Computed values

formula & symmetry & system & method & remark & lowest zone-center optical phonon frequency (negative if imaginary) [cm-1] \\
\hline
NiAgIn & F4̄3m & - & PET-OMat-S (machine-learned potential) & - & 121.0 \\
Ti₂RhPtSi₂ & P6̄m2 & - & r²SCAN & - & 42.65 \\
Cu₂CrS₄ & P4̄2m & +2% (001) biaxial strain & r2SCAN+rVV10 & doubtful & 96.28 \\
CaLaCu & Cmcm & - & r²SCAN & - & 48.30 \\
In₃P₂As & I4̄m2 & - & MACE-MPA-0 (machine-learned potential) & - & 60.82 \\
Rb₃GaH₆ & Fm3̄m & - & PET-OMat-S (machine-learned potential) & - & 61.42 \\
LuGa₂N₃ & Imm2 & keeping the LuAl₂N₃ lattice & SevenNet-0+D3(BJ) (machine-learned potential) & - & 104.2 \\
WP2 & Cmc21 & - & MACE-MPA-0 (machine-learned potential) & - & 98.41 \\